{"compound": "formation of cyclo[CCHCH₂CHCHCHCHCH]* and H* from cyclo[CCHCH₂CH₂CHCHCHCH]* on the Si termination of IrSi(011) (lattice constants b < a < c)", "method": "optB88-vdW//rev-vdW-DF2", "remark": "the same calculation in rev-vdW-DF2 missed its lab check", "ETS − EIS, with the adsorbed reactant as initial state [eV]": 1.12}
{"compound": "an O vacancy holding one H in amorphous In-Ga oxide (In:Ga = 1:2)", "system": "charge -1, with H bonded to Ga at 1.68 Å, Ga at 1.80 Å, and 2.34 Å from the nearest O", "method": "r2SCAN", "remark": "a learned potential made the glass; this method's wavenumbers just missed their lab check", "highest harmonic vibrational frequency of H [1/cm]": 1605, "Bader charge of H [e]": -0.54}